CsRbS4Y2 [P-6m2] | DFT-LDA (remark: without LO-TO splitting) | highest Γ-point phonon frequency 316 cm-1